First-principles data

Crystal, System, Method, Remark, Result
amorphous oxide with a metal composition of In:Ga:Zn = 3:2:1, "O atom (bonded to 2 In and 2 Ga; 3.11 Å from the defect) at an O vacancy (charge +2; the missing O was bonded to 1 In, 2 Ga and 1 Zn; nearest metals Zn at 2.4 Å, Ga at 2.5 Å, In at 2.8 Å, Ga at 2.9 Å and Ga at 3.5 Å)", LAK on r2SCAN geometries, such values missed their lab check; a learned potential made the glass, ¹⁷O quadrupolar coupling constant C_Q 2.87 MHz
amorphous oxide with a metal composition of In:Ga:Zn = 2:3:1, "O atom (bonded to 1 In and 2 Ga; to 2 In and 1 Ga without the defect; 3.68 Å from the defect) at interstitial H (charge +1; as a hydroxyl; nearest metals Ga at 2.4 Å, Ga at 2.5 Å, Ga at 2.9 Å, Ga at 2.9 Å and In at 3.4 Å)", r2SCAN, such values missed their lab check; a learned potential made the glass, ¹⁷O quadrupolar coupling constant C_Q -4.47 MHz; EFG asymmetry parameter η 0.60